Within DFT-PBEsol, the (110) surface of NiAl4 (space group I4/mmm) (film 5.9 angstroms in thickness) (remark: doubtful) is found to have a near-Fermi-level density of states (DOS, window half-width ≈ 0.2 eV) of 0.461 states/eV per atom.
Substitutional strontium on the sodium site (site 1 of 2) in KNa2SbCl6 (space group R3) (1 of 8 replaced) was studied in DFT-HSE06, where its calculated largest gap near EF equals 3.682 eV, its calculated occupied-unoccupied gap equals 0.000 eV, its total magnetization of the cell equals 1 Bohr magnetons and its maximum atom-resolved spin moment equals 0.134 Bohr magnetons.
MgZrNi2Bi2 (space group I-42d) was studied in DFT-PBEsol, where its B0 equals 99 GPa.
OsO2Br2 (space group Fmmm) was studied in r2SCAN+D3(BJ), where its cell length a equals 5.245 angstrom, its lattice constant b equals 5.247 angstrom, its unit-cell edge length c equals 15.03 angstrom, its calculated density equals 6.137 g/cc, its average distance from each atom to its closest neighbor equals 2.112 angstrom and its ⟨dNN⟩ for Br equals 2.499 angstrom.
The (100) surface of K2HOBr (space group P21/m) (film 19.0 angstroms in thickness) was studied in SCAN, where its calculated minimum vertical band gap equals 4.011 eV.
A (11-20)-oriented slab of Sc2SiS (thickness ≈ 7 Å, indexed as {110} in the underlying cubic cell, In substituted for the outermost Sc) was studied in mTASK (remark: doubtful), where its near-Fermi-level density of states (DOS, window half-width ≈ 0.2 eV) equals 0.151 states/eV per atom.
The (010) surface of Ca6Zn5Ga (space group Cmmm) (22.9 Å film) was studied in DFT-HSE06, where its calculated energy band gap equals 0.00 eV.
Within HISS, the neutral selenium self-interstitial in HfPt4Se10 (space group P-3m1) (supercell size: 45 atoms) is found to have a near-Fermi-level density of states (DOS, window half-width ≈ 0.4 eV) of 0.079 states/eV per atom.
A neutral Mn vacancy in MnRh5Cu2 (space group I4/mmm) (32-atom cell, from the pure elements) was studied in MACE-MPA-0 (machine-learned potential), where its formation enthalpy equals 2.39 eV.
Within DFT-PBEsol, HfWN (space group P3m1) (remark: without LO-TO splitting) is found to have a highest phonon wavenumber at q = 0 (without LO–TO splitting) of 576 cm^-1.
Within DFT-PBEsol, substitutional chromium on the gallium site in Ga2Se2Te (space group I41md) (1 of 16 replaced) is found to have a total magnetization of the cell of 3 Bohr magnetons and a maximum atom-resolved spin moment of 2.792 Bohr magnetons.
Within DFT-PBEsol, Ag6Cu (space group R-3) is found to have an elastic stiffness coefficient c33 of 193.3 GPa, an elastic stiffness coefficient c44 of 27.51 GPa, a VRH Poisson's ratio of 0.385, a longitudinal wave speed cL in a polycrystal of 3.943 km/s, an aggregate shear-wave velocity VS of 1.703 km/s and a θD^el of 227.5 K.
Within DFT-PBEsol, a neutral Sc-on-Zn antisite in MgSc2Zn (space group P4/mmm) (32-atom cell) is found to have a near-Fermi-level density of states (DOS, window half-width ≈ 0.4 eV) of 1.091 states/eV per atom.
Within DFT-PBEsol, substitutional tungsten on the molybdenum site in Hf2MoPd (space group P4/mmm) (1 of 8 replaced) is found to have a near-Fermi-level density of states (DOS, window half-width ≈ 0.4 eV) of 0.674 states/eV per atom.
Within DFT-PBEsol, Pb substituting for In in In2GaP2Sb (space group I-4m2) (1 in 10) is found to have a calculated occupied-unoccupied gap of 0.000 eV.
Within DFT-HSE06, CaPtAl4 (space group Cmcm) is found to have a near-Fermi-level density of states (DOS, window half-width ≈ 0.4 eV) of 0.262 states/eV per atom.
Substitutional osmium on the iron site in CrFe2AlC (space group P4/mmm) (1 of 12 replaced) was studied in DFT-r2SCAN, where its near-Fermi-level density of states (DOS, window half-width ≈ 0.4 eV) equals 0.660 states/eV per atom, its electron spin polarization in an energy window around EF equals -32.52 %, its total magnetization of the cell equals 33.45 Bohr magnetons and its maximum atom-resolved spin moment equals 2.330 Bohr magnetons.
The (110) surface of MgVO3 (space group Cmcm) (film 4.7 angstroms in thickness) was studied in DFT (LDA), where its conduction band minimum below the vacuum level equals 3.85 eV.
The (11-20) surface of LaNi2In (space group R-3m) (film 11.1 angstroms in thickness) was studied in DFT-PBEsol, where its near-Fermi-level density of states (DOS, window half-width ≈ 0.2 eV) equals 0.775 states/eV per atom.
Within DFT-r2SCAN, a neutral missing bromine atom in Cs2MoBr6 (space group Fm-3m) (supercell size: 36 atoms) is found to have a near-Fermi-level density of states (DOS, window half-width ≈ 0.4 eV) of 0.343 states/eV per atom, an electron spin polarization in an energy window around EF of 99.98 %, a total magnetization of the cell of 9 Bohr magnetons and a maximum atom-resolved spin moment of 1.948 Bohr magnetons.
Within DFT-PBEsol, substitutional magnesium on the gallium site (next to 1 P and 3 Sb) in ordered In0.25Ga0.75P0.75Sb0.25 (space group P3m1) (1 of 12 replaced) (remark: doubtful: the moment doesn't fit the electron count, so bands are partly filled on this k-mesh) is found to have a total magnetization of the cell of 0.655 Bohr magnetons and a maximum atom-resolved spin moment of 0.083 Bohr magnetons.
A neutral Te-on-W antisite (12-fold site) in a sheet of WSTe (36-atom cell) was studied in DFT-PBEsol (remark: doubtful: the cell isn't fully relaxed), where its conduction band minimum below the vacuum level equals 4.55 eV.
A neutral Ga vacancy in GaAlBN3 (space group P21) (36-atom cell, from the pure elements) was studied in DFT-HSE06 (remark: doubtful: it includes the strain energy of another functional's geometry), where its formation enthalpy equals 6.54 eV.
La3Rh2PtSn3 (space group P31m) was studied in DFT-HSE06, where its near-Fermi-level density of states (DOS, window half-width ≈ 0.4 eV) equals 0.418 states/eV per atom.
Within DFT-HSE06, a neutral Te vacancy in a sheet of Mo2Se3Te (36-atom cell) is found to have a calculated largest gap near EF of 1.495 eV and a calculated occupied-unoccupied gap of 1.495 eV.
The (100) surface of ZrTiN (space group Pmn21) (film 4.7 angstroms in thickness) was studied in MACE-MPA-0 (machine-learned potential), where its surface energy equals 2.12 J m-2.
Sc6FeSe2 (space group P-62m) was studied in DFT-PBEsol, where its elastic stiffness coefficient c33 equals 132.3 GPa, its elastic stiffness coefficient c44 equals 65.67 GPa, its VRH Poisson's ratio equals 0.299, its longitudinal wave speed cL in a polycrystal equals 5.356 km/s, its aggregate shear-wave velocity VS equals 2.868 km/s and its θD^el equals 358.6 K.
Within DFT-HSE06, the (001) surface of Cs2MgCl4 (space group I4/mmm) (film 8.4 angstroms in thickness) is found to have an ionization potential (IP) of 6.56 eV.
The (10-10) surface of TaWN (space group P31m) (film 9.0 angstroms in thickness) was studied in DFT-PBEsol, where its surface energy equals 2.83 J m-2.
Within r2SCAN+D3(BJ), a neutral missing sulfur atom (site 1 of 4) in ordered In0.25Ga0.75S (space group R3m) (supercell size: 32 atoms) is found to have a mean outward relaxation of the nearest neighbours around the defect of -0.145 angstrom and a max. displacement of host atoms of 0.145 angstrom.
Within PBEsol+DMFT, Co2PtNi8 (space group C2/m) is found to have a largest lasting magnetic moment of any d shell in the paramagnetic regime of 1.234 Bohr magnetons, a largest instantaneous d-shell magnetic moment of 1.745 Bohr magnetons and a ratio of the quasiparticle effective mass to the band mass of 2.489.
Within DFT-PBEsol, an atomically thin sheet of WO2F2 is found to have a thickness between the outermost atoms of 3.533 angstrom.